Q: What does r²SCAN give for a Si dangling bond (backed by two Si and one O) with As in place of the Si near the interface of SiO2 on Si0.75Ge0.25(001) strained to Si (0.8 Å from interface 2 on the Si0.75Ge0.25 side) (remark: one site in one model; not checked against measurements)?
A: The passivation reaction energy (negative if exothermic) exchanging atoms with grey As and Si (Fermi level at mid-gap of Si0.75Ge0.25) is 0.06 eV.